Simulation summary

PBEsol predicts that tetragonal ordered Cs0.5K0.5LiSe [No. 99] has a cell volume per atom of 26.4 Å³ per atom.
PBEsol gives orthorhombic PtSe4Sn [No. 74] a cell volume per atom of 25.0 Å³ per atom.
HSE06 predicts that orthorhombic TaV2W3 [No. 38] has a cell volume per atom of 15.2 Å³ per atom.
rMS-RPBEl predicts that BaInAlGe2 [P3m1] has a cell volume per atom of 27.1 Å³ per atom.
optB88-vdW predicts that cubic HfIrSn [No. 216] has a cell volume per atom of 21.4 Å³ per atom.
PBEsol predicts that triclinic Ag2Br2Cl4InLi [No. 1] has a cell volume per atom of 24.4 Å³ per atom.
r2SCAN predicts that RbIrSe2 [R3m] has a cell volume per atom of 24.3 Å³ per atom.
SOGGA predicts that infinite-layer CaCuO2 (+1% biaxial strain in the (100) plane) has a cell volume per atom of 11.6 Å³ per atom.